{"compound": "one He atom on free-standing pristine monolayer 1H-MoS2", "method": "RPBE-D3(0) on r2SCAN+rVV10 geometries", "remark": "r2SCAN+rVV10 missed its lab check on the few such cases measured", "E(physisorbed system) − E(clean surface) − E(free adsorbate) [eV]": -0.022}
{"compound": "AlMe3 adsorbed on hydroxylated hexagonal La2O3(0001), with 10.0 OH per nm²", "system": "intact molecule, surface coverage 0.83 nm^-2", "method": "ωB97M-V//r2SCAN+rVV10", "remark": "not checked against measurements; one of several forms of this termination; the surface is metastable, as it has a lower form; a bond of the surface opens", "adsorption energy with respect to half a free trimethylaluminum dimer [eV]": -1.90}
{"compound": "one CH4 molecule on free-standing monolayer h-BN with a triangular nine-atom hole (six B and three N) whose 9 rim atoms each carry one H", "method": "HSE06-D3(BJ) on r2SCAN+rVV10 geometries", "remark": "r2SCAN+rVV10 missed its lab check on the few such cases measured", "E(physisorbed system) − E(clean surface) − E(free adsorbate) [eV]": -0.182}
{"compound": "AlCl3 on 1 ML fcc-site H preadsorbed on Ru(0001)", "system": "intact molecule, surface coverage 0.99 nm^-2", "method": "rev-vdW-DF2", "remark": "not checked against measurements", "adsorption energy relative to ½ Al2Cl6 [eV]": 0.03}
{"compound": "one Ne atom on free-standing monolayer h-BN with a four-atom hole (one N and its three neighbours) whose 6 rim atoms are replaced by O", "method": "HSE06-D3(BJ) on r2SCAN+rVV10 geometries", "remark": "r2SCAN+rVV10 missed its lab check on the few such cases measured", "E(physisorbed system) − E(clean surface) − E(free adsorbate) [eV]": -0.031}
{"compound": "one Kr atom on free-standing graphene with a six-atom hole (one ring)", "method": "HSE06-D3(BJ) on r2SCAN+rVV10 geometries", "remark": "r2SCAN+rVV10 missed its lab check on the few such cases measured", "E(physisorbed system) − E(clean surface) − E(free adsorbate) [eV]": -0.167}
{"compound": "N_ad on ZrSi2(021) (Si termination)", "system": "axes c < a < b, 1.6 N atoms/nm², most stable site", "method": "rev-vdW-DF2", "remark": "this method missed its lab check on pure metals", "N chemisorption energy (gas ref. NH3 − 3/2 H2, exothermic negative) [eV]": -0.32}
{"compound": "B adatom on the mixed Co/Si-terminated CoSi(100) surface", "system": "most favorable site, 1.3 B atoms nm⁻²", "method": "BEEF-vdW on rescaled rev-vdW-DF2 geometries", "remark": "the same calculation in rev-vdW-DF2 missed its lab check on pure metals; the clean slab may be magnetic; run without spin, though it may be magnetic", "B chemisorption energy (gas ref. BH3 − 3/2 H2, exothermic negative) [eV]": 0.26}
{"compound": "adsorbate-free GaAs(111)A in its (2×2) phase", "system": "reaction GaCH3(g) → GaCH3* (adsorption of a growth species), surface cell area 1.66 nm²", "method": "RPBE//r2SCAN+rVV10", "remark": "not checked against measurements", "adsorption energy E_ads (negative if bound) [eV]": 0.28}
{"compound": "atomic S on the Cu(110) surface", "system": "1.8 S atoms/nm², most stable site", "method": "RPBE on rescaled rev-vdW-DF2 geometries", "remark": "the same calculation in rev-vdW-DF2 missed its lab check on pure metals", "adsorption energy Ead of sulfur with μ_S = E(H2S) − E(H2) (gas-phase molecules, Ead < 0 exothermic) [eV]": -1.16}
{"compound": "AlCl3 adsorbed on fluorinated anatase TiO2(101), with 5.2 terminal F and 5.2 bridging F per nm²", "system": "coverage 0.86 per nm², intact", "method": "HSE06-D3//r2SCAN+rVV10", "remark": "not checked against measurements", "adsorption energy relative to ½ Al2Cl6 [eV]": -0.36}
{"compound": "AlMe3 adsorbed on 4H-SiC(000-1), with one H on each top C atom", "system": "intact molecule, surface coverage 1.02 nm^-2", "method": "r2SCAN+rVV10", "remark": "not checked against measurements", "adsorption energy with respect to half a free trimethylaluminum dimer [eV]": 0.11}